Computed values

compound; space group; functional; remark; relative energy taking the I4̄ atomic ordering with 100% unlike-species pairs as zero [meV/atom]
GaGeKO₄; C2; SCAN; doubtful: it includes the strain energy of another functional's geometry; 27.60
CsO₄OsRb; C2; DFT (r2SCAN); -; -0.313
BGeLiS₄; C2; DFT (PBEsol); -; 128.2
LiNa₂S₄Sb; C2; DFT (r2SCAN); doubtful: it includes the strain energy of another functional's geometry; 45.03